formula & system & theory & remark & result \\
\hline
GaAlAs2 (P-4m2) with Te on 1.56% of the As sites (3.4×10²⁰ cm⁻³) & ordered alloy, periodic array of neutral dopants, at the undoped r2SCAN lattice, no spin-orbit coupling & TASK on r2SCAN geometries & not checked against measurements & band velocity at the Fermi surface normalized to the undoped band's (corrected for the dopant array's band folding) 1; Bloch spectral weight of the unfolded band at the Fermi level E_F 98 %; projection of the band onto Te atoms at the Fermi surface 1.7 %; projection of the pristine host band onto the atom the dopant replaces, at the Fermi surface 0.6 % \\
V-doped Ge (Fd-3m, 6.8×10²⁰ cm⁻³, 1.56 at.% substitutional V) & periodic array of neutral dopants, at the undoped r2SCAN lattice, no spin-orbit coupling, conduction band edge taken at L & LAK on r2SCAN geometries & not checked against measurements & band velocity at the Fermi surface normalized to the undoped band's (corrected for the dopant array's band folding) 0.80; Bloch spectral weight of the unfolded band at the Fermi level E_F 83 %; projection of the band onto V atoms at the Fermi surface 11 %; projection of the pristine host band onto the atom the dopant replaces, at the Fermi surface 1.6 % \\
R3m InGaZnO4 with Nb substituted for 4% of the Ga atoms (4.9×10²⁰ cm⁻³) & crystal with Ga and Zn in separate layers, periodic array of neutral dopants, at the undoped r2SCAN lattice, site symmetry m, no spin-orbit coupling & r²SCAN & not checked against measurements & band velocity at the Fermi surface normalized to the undoped band's (corrected for the dopant array's band folding) 0.98; Bloch spectral weight of the unfolded band at the Fermi level E_F 98 %; projection of the band onto Nb atoms at the Fermi surface 0.5 %; projection of the pristine host band onto the atom the dopant replaces, at the Fermi surface 0.6 % \\